Simulation summary

LDA gives AgCuAl2S4 (space group I-42m, No. 121) a lowest optical phonon at the zone centre (negative if imaginary) of 71.83 cm⁻¹.
PBEsol gives Ba4Hf3O10 (space group I4/mmm) a lowest optical phonon at the zone centre (negative if imaginary) of 50.07 cm⁻¹, a mean electronic relative permittivity of 4.620, a long-wavelength refractive index (mean over directions) of 2.149 and a birefringence (extraordinary less ordinary index) of 0.009.
PET-OMat-S (machine-learned potential) gives Cs2TlInBr4 (space group P2/m, No. 10) a lowest optical phonon at the zone centre (negative if imaginary) of 10.43 cm⁻¹.
PET-OMat-S+D3(BJ) (machine-learned potential) predicts that Sr2CrNbO6 (space group C2/m, No. 12) (remark: not the ground state) has a lowest optical phonon at the zone centre (negative if imaginary) of 58.40 cm⁻¹.
PBEsol gives CdCo2P2 (space group I4/mmm) (-0.75% biaxial strain in the (100) plane) a lowest optical phonon at the zone centre (negative if imaginary) of 118.1 cm⁻¹.
HSE06 gives Ta5Pt (space group Cmmm, No. 65) a lowest optical phonon at the zone centre (negative if imaginary) of 80.30 cm⁻¹.
MEAM (force field) gives FeSi-type PtAl (+3.6% uniaxial strain parallel to [111]) a lowest optical phonon at the zone centre (negative if imaginary) of 35.85 cm⁻¹.
HSE06 predicts that ordered Ta0.5Nb0.5N (space group Pmma, No. 51) has a lowest optical phonon at the zone centre (negative if imaginary) of 139.2 cm⁻¹.
PBEsol gives ordered Ga0.25Al0.75N (space group C2/m, No. 12) ((001) plane strained biaxially by -2%) a lowest optical phonon at the zone centre (negative if imaginary) of 214.5 cm⁻¹, a mean lattice thermal conductivity at 300 K of 29.65 W/(m K) and a mean lattice thermal conductivity at 300 K with a single isotope of each element of 29.88 W/(m K).
r²SCAN+D3(BJ)-ATM gives NH4Br (space group Imm2) a lowest optical phonon at the zone centre (negative if imaginary) of -109.4 cm⁻¹, a mean electronic relative permittivity of 2.542 and a long-wavelength refractive index (mean over directions) of 1.594. Experimentally, NH4Br (B2, Pm-3m) has a refractive index of 1.7108 (at 589 nm). Experimentally, NH4Br (solid, Pm-3m) has an electronic permittivity of 2.9.
PBEsol predicts that La4BiAsSb2 (space group P2/m, No. 10) has a lowest optical phonon at the zone centre (negative if imaginary) of 57.64 cm⁻¹.
SOGGA11 predicts that BNbO4 (space group F-43m, No. 216) has a lowest optical phonon at the zone centre (negative if imaginary) of 54.61 cm⁻¹, a mean electronic relative permittivity of 2.722, a long-wavelength refractive index (mean over directions) of 1.650 and a birefringence (extraordinary less ordinary index) of 0.000.
SevenNet-0 (machine-learned potential) predicts that MgAs2 (space group I4_122, No. 98) has a lowest optical phonon at the zone centre (negative if imaginary) of 45.33 cm⁻¹.
PBEsol gives FrCs2I3Br6 (space group C2/m, No. 12) (in the unit cell of FrCs2I3Cl6) a lowest optical phonon at the zone centre (negative if imaginary) of 27.98 cm⁻¹, a mean electronic relative permittivity of 4.473 and a long-wavelength refractive index (mean over directions) of 2.115.
HSE06 gives Y2RuCo3 (space group R-3m, No. 166) (in the unit cell of Sc2RuCo3) (remark: doubtful) a lowest optical phonon at the zone centre (negative if imaginary) of 146.6 cm⁻¹.
PBEsol gives fct FePt (pressure: 12 GPa) a lowest optical phonon at the zone centre (negative if imaginary) of 186.1 cm⁻¹.